Simulation summary

Q: What does DFT (r2SCAN) give for NbRu₃ (P6₃/mmc)?
A: The electronic DOS in a window of about ±0.2 eV centered on the Fermi energy is 1.266 states/eV per atom.

Task: estimate the DFT (r2SCAN) result for rock-salt ZnO ([001] axis strained uniaxially by +1.5%).
Answer: energy difference ΔE with respect to the unstrained lattice 0.898 meV per atom and uniaxial stress (tension positive) 1.932 GPa

Q: What does DFT (r2SCAN) give for Sc₂HfN (Immm) (under biaxial strain of -1.2% in the (001) plane) (remark: without LO-TO splitting)?
A: The highest Γ-point phonon frequency is 519 cm-1.

Task: estimate the r²SCAN+rVV10 result for NaBaAgGeSe4 (I-4).
Answer: direction-averaged hole mass m_h (harmonic mean) 1.054 m₀

Q: What does DFT (r2SCAN) give for Nb₂TaMo₃ (P2/m)?
A: The electron-phonon coupling constant λ is 0.332 and the mean free path of electrons at 300 K is 12.32 nm.

Q: What does hybrid DFT (HSE06) give for YZrPt (P4/nmm)?
A: The elastic constant C33 is 174.2 GPa, the elastic constant C44 is 27.34 GPa, the Hill-averaged Poisson ratio is 0.341, the polycrystalline P-wave velocity is 4.150 km s⁻¹, the transverse sound velocity v_t of the polycrystalline aggregate is 2.040 km s⁻¹ and the θ_D from the mean sound velocity is 235.8 K.

Task: estimate the hybrid DFT (HSE06) result for HfSSe (Pnma).
Answer: formation energy from the elements -1.52 eV atom⁻¹

Q: What does LAK give for ordered Zr₁.₅Ti₀.₅Pd (Amm2) (remark: doubtful: it includes the strain energy of another functional's geometry)?
A: The formation energy from the elements is -0.36 eV atom⁻¹.

Task: estimate the rVV10 result for LiYI4 (C2/m) (remark: without LO-TO splitting).
Answer: highest Γ-point phonon frequency 225 cm-1

Q: What does DD-RSH-CAM give for CdBe₃S₃Se (Pmm2) ([100] axis strained uniaxially by -1.5%)?
A: The calculated electronic band gap is 4.08 eV.

Task: estimate the DFT-PBEsol result for α-AgAlO₂ (under biaxial strain of +1.6% in the (101̄0) plane).
Answer: ε(0) 11.0

Q: What does DFT (r2SCAN) give for InGa₆As₅Sb₂ (Imm2) (under biaxial strain of +2% in the (001) plane)?
A: The maximum first-shell bond length around arsenic is 2.634 Å and the strain along the (001) plane normal is -1.817 %.

Q: What does evGW0@PBEsol give for spinel Ge₃N₄ ([001] axis strained uniaxially by +2%)?
A: The calculated electronic band gap is 3.12 eV.

Q: What does DFT-PBEsol give for half-Heusler TaIrGe?
A: The bulk modulus B is 216 GPa.

Q: What does r²SCAN+D3(BJ)-ATM give for ordered Al₀.₂₅Ga₀.₇₅O (C2)?
A: The mean atomic volume is 13.1 Å³/atom.

Task: estimate the DFT (LDA) result for In₆NP₄As (R3) (under biaxial strain of +2% in the (0001) plane).
Answer: mean atomic volume 24.0 Å³/atom